Simulation summary

Task: estimate the rigid-ion Morse (force field) result for Ba2SrTi3O9 (P-3m1).
Answer: bulk modulus B 164 GPa

Q: What does PET-MAD-S 1.6 (machine-learned potential) give for NaScW2O8 (I-4)?
A: The bulk modulus B is 98 GPa.

Task: estimate the MACE-MPA-0 (machine-learned potential) result for Cu2AlGaO4 (P312).
Answer: bulk modulus B 149 GPa

Q: What does MACE-MPA-0 (machine-learned potential) give for rock salt lithium chloride (Fm-3m)?
A: The bulk modulus B is 40 GPa.
In the lab, it shows a bulk modulus of 28.73 GPa (rock salt, 300 K, adiabatic, ultrasonic pulse).